We ran HSE06 on the magnesium–vacancy complex (Mg$_{Si}$–V$_{Si}$) in 4H-carborundum (remark: Mg_Si–v_Si(0) can rearrange into a lower defect; Mg_Si–v_Si can rearrange into a lower defect; v_Si can rearrange into a lower defect) and found that its E$_{bind}$ (neutral pair from neutral constituents, energy cost of separating the pair) is 1.21 eV.
When F on N's site next to Mg on Ga's site in wurtzite GaN (P63mc) is calculated with HSE06, the E$_{bind}$ (F$_{N}^{2+}$ + Mg$_{Ga}^{-}$ ⇌ (F$_{N}$–Mg$_{Ga}$)$^{+}$, energy cost of separating the pair) is 1.49 eV and the E$_{bind}$ (F$_{N}^{0}$ + Mg$_{Ga}^{-}$ ⇌ (F$_{N}$–Mg$_{Ga}$)$^{-}$, energy cost of separating the pair) is 0.75 eV.
We ran HSE06 on the sulfur–oxygen complex (S$_{Si}$–O$_{i}$) in c-elemental silicon and found that its E$_{bind}$ (S$_{Si}^{2+}$ + O$_{i}^{0}$ ⇌ (S$_{Si}$–O$_{i}$)$^{2+}$, energy cost of separating the pair) is 0.43 eV, its E$_{bind}$ (S$_{Si}^{+}$ + O$_{i}^{0}$ ⇌ (S$_{Si}$–O$_{i}$)$^{+}$, energy cost of separating the pair) is 0.48 eV and its E$_{bind}$ (S$_{Si}^{0}$ + O$_{i}^{0}$ ⇌ (S$_{Si}$–O$_{i}$)$^{0}$, energy cost of separating the pair) is 0.58 eV.
We ran HSE06 on Al on Hf's site next to Mg on Hf's site in HfO2 (Pca21) and found that its E$_{bind}$ (Al$_{Hf}^{-}$ + Mg$_{Hf}^{2-}$ ⇌ (Al$_{Hf}$–Mg$_{Hf}$)$^{3-}$, energy cost of separating the pair) is -0.11 eV.
We ran r²SCAN on the oxygen–oxygen complex (O$_{i}$–O$_{i}$) in α-quartz silicon dioxide and found that its E$_{bind}$ (O$_{i}^{0}$ + O$_{i}^{+}$ ⇌ (O$_{i}$–O$_{i}$)$^{+}$, energy cost of separating the pair) is 2.14 eV, its E$_{bind}$ (O$_{i}^{0}$ + O$_{i}^{0}$ ⇌ (O$_{i}$–O$_{i}$)$^{0}$, energy cost of separating the pair) is 2.07 eV, its E$_{bind}$ (O$_{i}^{-}$ + O$_{i}^{0}$ ⇌ (O$_{i}$–O$_{i}$)$^{-}$, energy cost of separating the pair) is 1.78 eV and its E$_{bind}$ (O$_{i}^{-}$ + O$_{i}^{-}$ ⇌ (O$_{i}$–O$_{i}$)$^{2-}$, energy cost of separating the pair) is 0.55 eV.
We ran HSE06 on the carbon–lithium complex (C$_{O}$–Li$_{Ga}$) in monoclinic gallia (remark: C_O–Li_Ga(+4) has rearranged away from the named sites) and found that its E$_{bind}$ (C$_{O}^{4+}$ + Li$_{Ga}^{0}$ ⇌ (C$_{O}$–Li$_{Ga}$)$^{4+}$, energy cost of separating the pair) is 7.10 eV.
When the calcium–silicon complex (Ca$_{Al}$–Si$_{Al}$) in w-aluminium nitride is calculated with HSE06, the E$_{bind}$ (Fermi level at the valence band maximum, energy cost of separating the pair) is -0.08 eV, the E$_{bind}$ (Fermi level in the middle of the gap, energy cost of separating the pair) is 0.69 eV, the E$_{bind}$ (Fermi level at the conduction band minimum, energy cost of separating the pair) is 0.57 eV and the E$_{bind}$ (neutral pair from neutral constituents, energy cost of separating the pair) is 5.26 eV.
When the carbon–niobium complex (C$_{O}$–Nb$_{Zr}$) in monoclinic zirconium oxide (P2$_1$/c) is calculated with r²SCAN (remark: C_O–Nb_Zr(+7) may not be converged; C_O(+6) may not be converged), the E$_{bind}$ (C$_{O}^{6+}$ + Nb$_{Zr}^{+}$ ⇌ (C$_{O}$–Nb$_{Zr}$)$^{7+}$, energy cost of separating the pair) is -0.84 eV.